1. Si dangling bond with two Ge back bonds and one Si back bond near the interface between a HfO₂/SiO₂ stack and Si₀.₇₅Ge₀.₂₅(001) strained to the Si lattice constant, 0.6 Å into the Si0.75Ge0.25 from interface 4, the lower (001) face of Si0.75Ge0.25 against SiO2, total charge 0, reaction: Si• + HCl → Si-Cl + H: RPBE (remark: one path at one site in one model; a route with other bond changes is lower; the released atom ends up bonded, not free; not checked against measurements) energy of the transition state with respect to the neutral dangling bond plus free HCl 2.29 eV
2. SiO₂ on Si₀.₇₅Ge₀.₂₅(001) coherently strained to Si, Si dangling bond (backed by two Si and one Ge, a model of the Pb1 centre) near the interface, 1.0 Å into the Si0.75Ge0.25 from interface 1, total charge 0, reaction: Si• + HCl → Si-Cl + H: HSE06 (remark: one path at one site in one model; a route with other bond changes is lower; not checked against measurements) energy of the transition state with respect to the neutral dangling bond plus free HCl 1.91 eV
3. near-interface Si dangling bond with three O neighbours in SiO₂/Si(001) (model 2), 2.6 Å into the amorphous SiO2 from interface 1, total charge 0, reaction: among the atoms of Si• + HCl, a step that breaks H-Cl and Si-H and forms Si-H and Si-Cl: RPBE (remark: one path at one site in one model; a more direct path may be much lower; not checked against measurements) energy of the transition state with respect to the neutral dangling bond plus free HCl 1.47 eV
4. carbon dangling bond with three silicon back bonds near the interface between SiO₂ and the polar surfaces of 4H-SiC, 0.8 Å into the 4H-SiC from interface 2, the C face, (000-1), of 4H-SiC against SiO2, total charge 0, reaction: among the atoms of C• + HCl, a step that breaks Cl-H and forms Si-Cl and O-H: r²SCAN (remark: one path at one site in one model; a more direct path may be much lower; not checked against measurements) energy of the transition state with respect to the neutral dangling bond plus free HCl 1.75 eV
5. threefold-coordinated Si atom with one dangling bond and three N neighbours, near the interface between Si₃N₄ and the polar faces of Al₀.₂₅Ga₀.₇₅N, 1.0 Å into the amorphous Si3N4 from interface 2, the N face, (000-1), of Al0.25Ga0.75N against Si3N4, total charge 0, reaction: among the atoms of Si• + HCl, a step that breaks N-Si and Si-H and forms N-H and Si-Cl: HSE06 (remark: one path at one site in one model; a more direct path may be much lower; the dangling bond's spin starts on another atom; not checked against measurements) energy of the transition state with respect to the neutral dangling bond plus free HCl 1.37 eV
6. near-interface Ge dangling bond backed by three O, GeO₂ on Ge(001), 3.7 Å into the amorphous GeO2 from interface 2, total charge 0, reaction: Ge• + HCl → Ge-Cl + H: LC-ωPBE (remark: one path at one site in one model; the released atom ends up bonded, not free; an end point may not be fully relaxed; more than one step, with one saddle converged; not checked against measurements) energy of the transition state with respect to the neutral dangling bond plus free HCl 1.46 eV
7. As dangling bond, one As, one Ga and one In backbond, near the Al₂O₃/In₀.₅Ga₀.₅As(001) interface with As-terminated In₀.₅Ga₀.₅As, 1.4 Å into the In0.5Ga0.5As from interface 2, the lower As-terminated (001) face of In0.5Ga0.5As against Al2O3, total charge 0, reaction: among the atoms of As• + HCl, a step that breaks As-H and forms As-H: RPBE (remark: one path at one site in one model; a more direct path may be much lower; not checked against measurements) energy of the transition state with respect to the neutral dangling bond plus free HCl 1.45 eV